Simulation summary

SrMn2As2 (P-3m1), neutral Mn vacancy, 30-atom cell, from the pure elements; PBEsol (remark: not the ground state); formation energy: 0.6 eV